Simulation summary

HSE predicts that triclinic SiGeO$_{4}$ in P1 has a distance from Ge to its farthest first-shell neighbor of 1.740 Å.
r2SCAN+D3(BJ) predicts that monoclinic Zr$_{2}$PbGeS$_{6}$Se$_{2}$ in Cm (at a pressure of 3 GPa) has a distance from Ge to its farthest first-shell neighbor of 2.479 Å and a volumetric change of -8.493 %.